First-principles data

amorphous phase of In-Ga-Zn-O with 1:3:6 cation stoichiometry, O atom (neighbours Zn at 1.91 Å (which has 3 O), Zn at 1.95 Å (4 O), Zn at 1.98 Å (4 O), Zn at 2.02 Å (4 O); H at 2.30 Å; 2.3 Å from the defect) at interstitial H (charge 0; as H on metal; nearest metals Zn at 1.8 Å, Zn at 1.8 Å, Ga at 2.4 Å, Ga at 2.7 Å and Zn at 3.0 Å) / HSE06 on r2SCAN geometries (remark: a learned potential made the glass; the structure isn't a minimum in HSE06; this form is never the stable one in HSE06) / isotropic ¹⁷O hyperfine coupling: -38.8 MHz / principal ¹⁷O hyperfine value (smallest in size): -8.9 MHz / principal ¹⁷O hyperfine value (middle in size): -9.6 MHz / principal ¹⁷O hyperfine value (largest in size): -98.0 MHz
α-cristobalite SiO2(101) surface with 4.9 single silanols/nm², etch step (*O)3Si(OH) + H2O(g) → (*O)2Si(OH)2 + *OH (H2O breaking the Si-O back bond, with a neighbouring group of the surface as the proton's relay), 1.63 nm² surface cell / RPBE//r2SCAN+rVV10 (remark: r2SCAN+rVV10 missed its lab check on barriers; a higher saddle may lie on the way; a lower path may exist) / activation barrier (from the adsorbed state): 2.70 eV / transition-state energy (relative to the separated reactants): 2.30 eV / reverse barrier: 1.32 eV
MnP-type tungsten monophosphide, crystal structure from r2SCAN, cell edges b, a, c in order of increasing length / r2SCAN + Boltzmann transport with a constant relaxation time (remark: this method missed its lab check on Hall coefficients for a constant mean free path; so anisotropic that a polycrystal's value can lie far from the mean) / ordinary weak-field Hall coefficient at 295 K (negative if electron-like) (field along a): -0.816 ×10⁻¹⁰ m³/C / ordinary weak-field Hall coefficient at 295 K (negative if electron-like) (field along b): -5.35 ×10⁻¹⁰ m³/C / ordinary weak-field Hall coefficient at 295 K (negative if electron-like) (field along c): 2.78 ×10⁻¹⁰ m³/C / ordinary weak-field Hall coefficient at 295 K (negative if electron-like) (averaged over directions): -1.13 ×10⁻¹⁰ m³/C
bare (110) face of RuAl, C atom (in C4H11NSi; bonded to 2 H, N and C; one of 2 alike) of reacted SiH3(NEt2) (split into C4H11NSi (on Al and Ru) and 2 × H (on Ru)), coverage 1.00 × 10¹⁴ cm⁻² / RPBE ΔSCF on r2SCAN+rVV10 geometries (remark: its lab check passed, but had no case like this; other products may be lower) / core-level C 1s binding energy (from the Fermi level, calibrated to one measured line): 285.37 eV
argutite (germanium oxide), boron substituting for germanium (B_{Ge}), atoms exchanged with reservoirs of the pure elements / rev-vdW-DF2 with HSE06 band edges (remark: not checked against measurements) / formation energy with Fermi level in mid gap: 1.51 eV / most stable charge with Fermi level in mid gap: -1 e
first saddle point on the reaction path for Si–N bond breaking by water with H3PO4 assistance in the water-solvated SiN_x model cluster Si(NH2)2(OH)-NH2, 3 further explicit waters, etchant at 1 mol/L, associative path; at this point: Si-O forms / ωB97M-V/SMD//B3LYP-D4 / Si-N Wiberg bond order (bond to the leaving group): 0.52 / intrinsic atomic orbital charge on the central Si: 1.80 e / intrinsic atomic orbital charge on the leaving N: -0.79 e / Si-O Wiberg bond order (forming bond): 0.16
AlN(10-10), with one NH2 on each top Al and one H on each top N, after replacing 6.5 NH2 per nm² by F, removal of one surface atom as AlF3(g), 0.93 nm² surface cell / RPBE//r2SCAN+rVV10 (remark: not checked against measurements; an upper bound) / removal energy (at the easiest site found, with any ligands taken from the surface): 6.21 eV
W_Mo defect in a free-standing 2H-MoS2 monolayer / rev-vdW-DF2 (remark: not checked against measurements) / formation energy when neutral (from bcc W and bcc Mo): 0.17 eV
half-Heusler MgCuSb (space group F-43m), r2SCAN structure / r2SCAN + spin-orbit coupling + Boltzmann transport with a constant relaxation time (remark: the same calculation in r2SCAN missed its lab check on Hall coefficients for a constant mean free path) / ordinary weak-field Hall coefficient at 295 K (negative if electron-like): -8.08 ×10⁻¹⁰ m³/C
the reaction SiCl2I2* → SiCl2I* + I* on Si-terminated CoSi2(111) / rev-vdW-DF2 (remark: this method missed its lab check) / activation barrier from the adsorbed reactant: 0.35 eV / energy of the transition state relative to the gas-phase reactant: -0.23 eV
gas-phase electron-impact dissociative ionization Bi(SH)3 + e⁻ → SH⁺ + Bi(SH)2 + 2e⁻ / ωB97M-V//ωB97X-D3(BJ) (remark: not checked against measurements) / thermochemical threshold energy at 0 K: 12.67 eV
Sc-doped tetragonal (P42/nmc) Hf0.5Zr0.5O2 with Sc on 6.25% of cation sites and compensating vacancies on 1.56% of O sites, zero pressure, one Hf15Zr15Sc2O63 SQS / DFT-LDA (remark: not checked against measurements) / shortest edge of the pseudocubic cell: 5.015 Å / middle edge of the pseudocubic cell: 5.015 Å / longest edge of the pseudocubic cell: 5.085 Å
Rh (space group Fm-3m), randomly placed Al atoms on Rh sites, 5.8 per 100 lattice sites / GGA-PBEsol / density: 12.2 g/cm³ / volume change from the perfect crystal with as many sites (uncertain by 0.5 points or more): 0.1 %
SrNiGe2 (space group Cmcm), r2SCAN-relaxed structure, c < a < b / r²SCAN / mean Fermi velocity: 5.82 ×10⁵ m/s
hydroxylated m-HfO2(-111) with terminal and bridging OH coverages of 2.3 and 2.3 nm⁻², C atom (in C12H14Hf; bonded to 3 H and C; 1.1 Å above the adsorbate-free surface's top heavy atom) of the adsorbed product of the step O-H* + O-Hf(MeCp)2(OMe)* → (O)2Hf(MeCp)2* + MeOH (earlier: Hf(MeCp)2Me(OMe) binds at O-H and loses Me as CH4), coverage 0.76 × 10¹⁴ cm⁻² / HSE06 ΔSCF on r2SCAN+rVV10 geometries (remark: not checked against measurements; the product may have lower forms) / core-level C 1s binding-energy shift (relative to C bonded to 3 H and C in gaseous Hf(MeCp)2Me(OMe)): -0.13 eV
clean W(110) surface, reaction HfCp(OMe)3 → C8H13HfO3* + H* (by C-H scission; HfCp(OMe)3 = (cyclopentadienyl)trimethoxohafnium) at a full inhibitor layer of acetic acid (bound by AcOH → C2H3O2* + ½ H2; 7.4 per nm²), less one molecule per cell,, 1.48 nm² supercell / optB88-vdW//r2SCAN+rVV10 (remark: not checked against measurements) / transition-state energy (relative to the separated reactants): 1.40 eV / activation barrier (from the adsorbed state): 1.89 eV / shift of the transition-state energy by the inhibitor (inhibited less uninhibited surface, each at its best site): 3.84 eV
individual N atom on a defect-free, free-standing trigonal prismatic (1H) MoS2 monolayer, at the saddle point for passage through the sheet / RPBE-D3(0) on r2SCAN+rVV10 geometries (remark: bonds of the sheet break open) / net spin moment: 1 μB
one Ti atom on free-standing pristine hexagonal bilayer SiO2 / HSE06+rVV10 on r2SCAN+rVV10 geometries (remark: the same calculation in r2SCAN+rVV10 missed its lab check) / binding energy (at its deepest site, against the free atom, positive if bound): 0.15 eV / energy relative to the free atom (at the transition state for passing through): 0.43 eV
H-free a-SiO_xC_y with 9 at.% C (cell composition Si42C10O64), reaction Si-C + HF → Si-F + H-C of one molecule with one Si-C bond, at one 1.89 Å bond picked as typical, with the attacked Si bonded to 2 O and 2 C, and the leaving C to 4 Si at angles of 84°, 103° and 112° to the bond, in the product / r2SCAN+rVV10 (remark: the glass is a bond-switching model) / Bader charge of the attacked Si: 3.11 e / Bader charge of the leaving C: -2.00 e / Bader charge of the molecule's F: -0.87 e / Bader charge of the transferred H: 0.06 e
gaseous ZrI2, name: zirconium diiodide / binary-encounter-Bethe (BEB) theory on Hartree-Fock orbitals with an ωB97M-V threshold (remark: not checked against measurements; Hartree-Fock's electronic state may differ from DFT's) / total electron-impact ionization cross section at 50 eV: 15.6 Å² / total electron-impact ionization cross section at 70 eV: 15.3 Å² / total electron-impact ionization cross section at 100 eV: 13.9 Å² / total electron-impact ionization cross section at 200 eV: 10.2 Å² / total electron-impact ionization cross section at 500 eV: 5.61 Å² / total electron-impact ionization cross section at 1000 eV: 3.31 Å²
PtCl* dissociation into Pt* + Cl* over Si-terminated PtSi(011) (axis order b < a < c) / rev-vdW-DF2 (remark: this method missed its lab check; an earlier saddle may be higher) / activation barrier from the adsorbed reactant: 0.41 eV
gas-phase ion-pair formation e⁻ + CoCl2(SMe2) → CoCl2⁻ + Me2S⁺ + e⁻ / r2SCAN-D4//ωB97X-D3(BJ) (remark: not checked against measurements) / thermochemical threshold energy at 0 K: 6.94 eV
PO(ads) on RhAl(110) with Al/Rh termination / rev-vdW-DF2 (remark: this method missed its lab check) / formation energy (against H2O(g), PH3(g) and H2(g)): -1.46 eV
Al6Re (space group Cmcm), rhenium vacancy (V_{Re}) / r2SCAN + transition-state theory with r2SCAN vibrations (remark: this method missed its lab check on diffusion in compounds; a lower path may exist; may not be converged with the cell's size) / log10 of the defect's own diffusion coefficient in cm²/s at 300 °C (along c): -36.9